Simulation summary

Formula & Case & Method & Remark & Result \\
\hline
the reaction MoO* → Mo* + O* on Mo/N-terminated β-Mo2N(001) & - & harmonic transition-state theory on r²SCAN+rVV10//rev-vdW-DF2 & the same calculation in rev-vdW-DF2 missed its lab check on barriers; the saddle has no imaginary mode on a rigid slab & log₁₀ of the forward rate constant k$_f$ (s⁻¹) at 200 °C 1.1; log₁₀ of the forward rate constant k$_f$ (s⁻¹) at 300 °C 3.2; log₁₀ of the forward rate constant k$_f$ (s⁻¹) at 400 °C 4.7; log10 k$_b$ (s⁻¹ per site, unit coverages) at 300 °C 10.4 \\
dissociation step *RuH(PF$_2$)(PF$_3$)$_2$ → *RuH(PF$_2$)(PF$_3$) + *PF$_3$ on the (0001) facet of Ru & - & optB88-vdW//rev-vdW-DF2 & this method puts whole depositions too far uphill & ΔE$_{rxn}$ (species adsorbed separately) -0.01 eV \\
amorphous InGaZnO$_4$ generated with a cooling rate of 3 K/ps & In atom (bonded to 5 O; 2.53 Å from the defect) at an O vacancy holding one H (charge +1; as H on metal; the missing O was bonded to 3 In and 1 Zn; nearest metals In at 2.1 Å, In at 2.1 Å, In at 2.5 Å, Zn at 2.7 Å and Ga at 3.1 Å) & r2SCAN meta-GGA & not checked against measurements; a learned potential made the glass; without the cell's charged background, about 0.2 eV higher per unit of positive charge; with the core hole its sign may differ & initial-state indium 1s core-electron binding energy minus its mean value in the film without defects 0.37 eV; initial-state chemical shift of the In 1s XPS binding energy from the same atom's defect-free value 0.40 eV \\
bare (0001) surface of α-Al$_2$O$_3$ & Hf atom (in HfI3; bonded to 3 I, and to 3 O of the surface) of reacted HfI4 (split into HfI3 (on Al and O) and I (on Al)), adsorbed at an areal density of 0.73/nm² & HSE06 ΔSCF on r²SCAN+rVV10 geometries & not checked against measurements; other products may be lower; less sure, as electrons probably drifted into a level that the hole pulls down; less sure for a transition metal in a compound & Hf 4f7/2 XPS peak shift in binding energy, referenced to Hf with 4 bonded I neighbours in HfI$_4$ vapour -0.46 eV \\
polar Pca2₁ HfO$_2$ containing Pb on 3.12% of cation sites together with compensating O-site vacancies on 1.56% of O sites & stress-free, single Hf$_{31}$PbO$_{63}$ special quasirandom structure, collective polarization reversal through the nonpolar tetragonal intermediate & DFT (PBEsol) & not checked against measurements; the tetragonal structure is no minimum here, so the path may pass by others & barrier height for polarization switching 78.4 meV per formula unit; energy difference between the reversed and initial states at fixed dopant positions 39.1 meV per formula unit; ½ΔP on switching, c-axis component 49.6 μC/cm2 \\
amorphous Ta2O5 between TiN(001) electrodes with 5.2 more O per nm² & mean line of the regular Ta atoms 3 to 5.5 Å from the metal in the amorphous Ta2O5 in a stack & r²SCAN ΔSCF & one small model of the interface; the oxide's binding energies are probably too high & Ta 4f core-level shift relative to the free TaF$_5$ molecule (solid BE from E$_F$, molecular BE from E$_{vac}$) -9.98 eV \\
Al(CH$_3$)F$_2$* → Al(CH$_3$)F* + F* on Al/Ni-terminated NiAl(110) & - & harmonic transition-state theory on optB88-vdW//rev-vdW-DF2 & the same calculation in rev-vdW-DF2 missed its lab check on barriers & log₁₀ of the forward rate constant k$_f$ (s⁻¹) at 200 °C 5.8; log₁₀ of the forward rate constant k$_f$ (s⁻¹) at 300 °C 7.1; log₁₀ of the forward rate constant k$_f$ (s⁻¹) at 400 °C 8.0; log10 k$_b$ (s⁻¹ per site, unit coverages) at 300 °C 12.3; log10 of the probability of reaction per surface impingement from the gas at 300 °C 0.0 \\
CNC(CH3)NCO* → CH3C(N)NC* + CO* on Ir(111) & - & optB88-vdW//rev-vdW-DF2 & the same calculation in rev-vdW-DF2 missed its lab check & energy barrier for the surface reaction from the adsorbed initial state 0.64 eV \\
gas-phase formation of SiCl(CH$_3$)$_2$(OCHO) and CH$_4$ from SiCl(CH$_3$)$_3$ and HCOOH by protonolysis & - & CCSD(T)//ωB97X-D3(BJ) & the same calculation in ωB97M-V missed its lab check on activation energies & ΔH‡(298 K) relative to separated reactants on the singlet surface 157.9 kJ/mol \\
SiO2 on Si3N4 & N atom (bonded to 3 Si at 1.69 to 1.75 Å; 2.7 Å from the defect's centre; 6.5 Å into the amorphous Si3N4 from the interface) at an N vacancy (charge -2; spin moment 1 μB; 4.6 Å into the amorphous Si3N4 from the interface) in a stack & PBEsol ΔSCF on HSE06 geometries & atoms' shifts narrowly missed their lab check; one small model of the interface; atoms move off their sites & initial-state N 1s binding energy shift relative to the same atom in the defect-free structure -1.03 eV; final-state component of the N 1s CLS vs. the same atom in the defect-free cell 0.03 eV \\
PCl3 adsorbed on Si(100)-(2×1), with one H on each dimer atom & coverage 0.85 per nm², reacted: split into PCl2 (on Si) and Cl (on Si), 1 P-Cl bond opened & RPBE-D3//r²SCAN+rVV10 & not checked against measurements; other products may be lower & energy of reactive adsorption from the gas phase, negative for exothermic adsorption -0.94 eV \\
tetragonal PbTiO$_3$(001) thin film (space group P4mm) with aluminum (001) top and bottom electrodes shorted together & 17 cation planes thick, ending in PbO, fcc Al strained to fit the film, abrupt single-domain model, at the interface that the polarization points away from & r²SCAN+rVV10 & not checked against measurements & number of contacts from film O to electrode Al, normalized by interface area 6.6 per nm²; minimum distance between O in the film and Al in the electrode 1.74 Å; mean contact distance d(O_film–Al_electrode) 1.74 Å; number of contacts from film Pb to electrode Al, normalized by interface area 6.6 per nm²; minimum distance between Pb in the film and Al in the electrode 3.10 Å; mean contact distance d(Pb_film–Al_electrode) 3.10 Å \\
SiO$_2$ film on the Si(001) substrate & Si atom (bonded to 4 O at 1.59 to 1.63 Å; 1.6 Å into the amorphous SiO2 from the interface) in a stack & PBEsol ΔSCF on HSE06 geometries & atoms' shifts narrowly missed their lab check; one small model of the interface; the frozen core made Si's shifts 12% too large in test molecules; includes this model's interface dipole & Si 2p binding energy shift relative to the average inside the Si layer 3.41 eV; initial-state contribution to the Si 2p core-level shift relative to the mean line inside the Si 1.36 eV; final-state term of ΔE$_B$(Si 2p) relative to the mean line in the Si interior 2.05 eV \\
clean (100)-oriented TiN surface & reaction Mo(PhEt)2 → Mo(PhEt)* + PhEt* (Mo(PhEt)2 = bis(ethylbenzene)molybdenum) at a full inhibitor layer of ethanol (bound by EtOH → C2H5O* + ½ H2; 6.7 per nm²), 1.78 nm² periodic slab model & r²SCAN+rVV10 & not checked against measurements; a structure isn't fully relaxed; a surface atom is drawn up, over an unknown barrier; from a constrained structure, not a true saddle; its electronic state is in doubt & activation barrier from the adsorbed state 8.23 eV \\
gaseous GeClI2 & name: chlorodiiodogermyl radical & binary-encounter-Bethe (BEB) theory on Hartree-Fock orbitals with an ωB97M-V threshold & not checked against measurements & total ionisation cross section σ$_{ion}$ for 10 eV electrons 0.185 Å²; total ionisation cross section σ$_{ion}$ for 12 eV electrons 1.28 Å²; total ionisation cross section σ$_{ion}$ for 15 eV electrons 4.15 Å²; total ionisation cross section σ$_{ion}$ for 20 eV electrons 8.43 Å²; total ionisation cross section σ$_{ion}$ for 30 eV electrons 13.3 Å²; total ionisation cross section σ$_{ion}$ for 50 eV electrons 16.2 Å² \\
amorphous In-Ga-Zn oxide (In:Ga:Zn = 5:1:6) & Zn atom (bonded to 4 O; 2.56 Å from the defect) at an O vacancy (charge +2; the missing O was bonded to 2 In and 2 Zn; nearest metals In at 2.5 Å, Zn at 2.6 Å, Zn at 2.6 Å, Zn at 2.6 Å and In at 2.7 Å) & HSE06 on r²SCAN geometries & such values missed their lab check; a learned potential made the glass & ⁶⁷Zn NQCC (C_Q) 14.1 MHz \\
gas-phase dissociative electron attachment e⁻ + MoMe6 → MoMe5⁻ + CH3 & - & ωB97M-V//ωB97X-D3(BJ) & not checked against measurements & reaction threshold energy from thermochemistry at 0 K -0.38 eV \\
bare NiSi(010), in the setting Pnma, whose b is the shortest axis versus amorphous SiO2 with 4.1 OH per nm² & initial uptake of tricarbonyl(trimethylenemethane)ruthenium after the inhibitor aniline (100 Pa; a layer with a one-molecule gap in each cell wherever it stays), precursor at 10 Pa & transition-state theory on r²SCAN+rVV10 (no better than guessing on published processes) & this method missed its lab check on sticking probabilities; first steps on ideal surfaces, not a film's selectivity; one patch of a glass that a learned potential made; the limits are for a further step that takes 1 s or no time; the reference surface relaxed to a lower form; the slab has a lower form; this approach missed its lab check on selectivity; uptake on NiSi(010) is rough & lower limit of the base-10 logarithm of the rate of uptake on NiSi(010) relative to that on SiO$_2$ at 250 °C 0.5; lower limit of the base-10 logarithm of the rate of uptake on NiSi(010) relative to that on SiO$_2$ at 350 °C -0.5; upper limit of lg(R_NiSi(010)/R_SiO$_2$) at T = 250 °C 2.0; upper limit of lg(R_NiSi(010)/R_SiO$_2$) at T = 350 °C 2.8 \\
dissociation of adsorbed Al(CH$_3$)Br$_2$ into Al(CH$_3$)Br* and Br* on Al-terminated Al$_3$Ti(110) & - & RPBE//rev-vdW-DF2 & - & energy barrier for the surface reaction from the adsorbed initial state 0.13 eV; apparent activation energy relative to the gas-phase reactant -0.86 eV \\
amorphous HfO2 with 6.7 F per nm² & band of the skeletal bend at Hf bonded to five F and O (mixed with the skeletal bend at Hf bonded to two F and four O; 2 modes per cell), 1.2 nm² cell & DFT (PBEsol) & such values missed their lab check in r2SCAN+rVV10; one small patch, and a learned potential made the glass; less sure, as it couples to atoms that were held & intensity-weighted ⟨ν̃_harm⟩ 487 1/cm \\
CHNH* dissociation to CH* and NH* on the silicon-terminated hexagonal MoSi$_2$(10$\bar{1}$1) surface & - & rev-vdW-DF2 & the barrier may be too low, as DFT didn't follow the whole path & d(C–N) at the transition state for the bond being cleaved 2.41 Å; ν‡ (magnitude of the imaginary frequency, fixed slab) 205 1/cm; Q$_{ads}$^TS (Bader, net) -2.06 e; ZPE correction to E$_a$,fwd -0.10 eV \\
an isolated pair of neutral W and Re atoms & lowest electronic state found, the interaction energy over the bare nuclei's repulsion & scalar-relativistic r²SCAN & not checked against measurements; lacks spin-orbit coupling, which matters here & screening function at r = 1.1 Å 0.00220; screening function at r = 1.2 Å 0.00142; screening function at r = 1.3 Å 0.000883; screening function at r = 1.4 Å 0.000522; screening function at r = 1.5 Å 0.000280; screening function at r = 1.6 Å 0.000122 \\
amorphous In-Ga-Zn-O (In:Ga:Zn = 1:3:2) & 96 O atoms, quenched, defect-free, sample ID 3 & LAK on r²SCAN geometries & such values missed their lab check; a learned potential made the glass & average magnitude of the ¹⁷O quadrupole coupling constant C_Q over all O atoms 3.66 MHz; mean absolute ¹⁷O quadrupolar coupling constant C_Q over the 58 sites coordinated by 3 metal atoms 4.42 MHz; mean absolute ¹⁷O quadrupolar coupling constant C_Q over the 36 sites coordinated by 4 metal atoms 2.49 MHz \\
F-exchanged β-Si$_3$N$_4$(0001) (initially 6.0 OH and 6.0 NH per nm², 0.7 OH per nm² replaced by F) & reaction OH(surface) + HF(g) → F(surface) + H2O(g), in-plane supercell area: 1.50 nm2 & r²SCAN+rVV10 & not checked against measurements; the starting surface has a lower form & coverage-averaged reaction energy, 0 → this coverage -0.35 eV \\
the gas-phase dissociative ionization e⁻ + CH2FCN → CH2FC + N⁺ + 2 e⁻ & parent molecule: fluoroacetonitrile & B2GP-PLYP-D3(BJ)//ωB97X-D3(BJ) & this method's mean absolute error is over its lab check's limit & reaction threshold energy from thermochemistry at 0 K 23.46 eV \\
SiOCH model surface of methylated a-SiO$_2$ (2.8 Si-CH$_3$/nm², 1.4 OH/nm²) & full inhibitor layer of butyltrihydroxysilane (bound by Si(nBu)(OH)3 → SiC4H11O3* + H*, opening a bond of the surface), 1.45 nm² surface unit cell, packing density 2.8 molecules/nm² & r²SCAN+rVV10 & this method missed its lab check on layers' densities and losses; one patch of a glass that a learned potential made; the slab may have a lower form & reaction energy per molecule, averaged over the layer -1.66 eV; ΔE$_{rxn}$ for re-adsorbing the most weakly bound molecule -1.62 eV \\
2×1-reconstructed clean Si(001) & reaction PH3(g) → PH2* + H* (dissociative adsorption) at neighbouring atoms of two dimers in one row (bare Ge and bare Ge), 2.36 nm² simulation cell & HSE06-D3(BJ)//r²SCAN+rVV10 & not checked against measurements; the path was followed in a higher electronic state & energy of the product relative to the separated reactants -1.51 eV \\
thermal ALD of Mo on Mo(110) using Mo(acac)3 and (CH3)2NNH2 & doses: 10 Pa for 2 s then 100 Pa for 10 s, with 5 s purges, acac: acetylacetonate & a mean-field microkinetic model on RPBE//rev-vdW-DF2 (worse than guessing on published processes) & this model missed its lab check; the precursor already loosens a ligand as it lands; the model has no sink for the precursor's carbon, so any that stays limits growth; no growth of Mo, with solid Mo2C favoured; that may be false, as this functional puts deposition too far uphill & net GPC (Mo, 400 °C) 0.00 atoms/nm² \\
interstitial O at the coincidence interface of tetragonal MoSi2(110) with Ru(0001) & one solute per 1.24 nm² of interface, lattice-matched at 7:19 surface cells with a 4.2° twist, mismatch strain of 1.6% and 1.3% taken up by Ru & DFT (PBEsol) & not checked against measurements; an idealized interface, with no sites tried inside the Ru & ΔE$_{seg}$ for the preferred segregation site, vs an interstitial site in bulk MoSi$_2$ (<0 = bound) -1.44 eV \\
Si–N bond cleavage in Si(NHSiH$_3$)$_3$-NH$_2$ (a silicon nitride cluster model) by HF$_2$⁻ with NH$_4$⁺ in aqueous solution & with 3 extra water molecules treated explicitly, 1 mol L⁻¹ preassembled etchant, via an associative pathway & ωB97M-V/SMD//B3LYP-D4 & this method missed its lab check & ΔG of the reactant complex vs. separated reactants (25 °C) 0.9 kJ/mol; activation free energy from the separated reactants to the first transition state (Si–F bond formation) at 25 °C 31.2 kJ/mol; ΔG$_{IM}$ relative to the sum of the isolated reactants (adduct intermediate, T = 25 °C) -28.4 kJ/mol; Gibbs energy of the Si–N cleavage transition state (TS2) at 25 °C measured from the reactants at infinite separation -12.0 kJ/mol; relative free energy of the product complex (PC) at 25 °C, with the sum of the isolated reactants set to zero -36.7 kJ/mol \\
AlH(CH$_3$)$_2$···SiCl$_2$ reactant complex on the gas-phase insertion pathway to AlH(SiCl$_2$CH$_3$)(CH$_3$) & singlet spin state & PBE0-D3(BJ)//ωB97X-D3(BJ) & not checked against measurements & relative enthalpy at 298 K (vs. separated reactants) -138.6 kJ/mol \\
wurtzite aluminium nitride & Se at the N position, +1 charge state, 1 × 10²⁰ defects per cm³, excluding scattering by free carriers, isotropic average & HSE06 (partly with r²SCAN force constants) + T-matrix and Boltzmann transport & the same calculation in r2SCAN missed its lab check on dopants that give free carriers; the defect's scattering is probably a little low & relative decrease in lattice thermal conductivity κ$_L$ at room temperature 61 %; defect-induced thermal resistivity at room temperature 4.7 m K/kW \\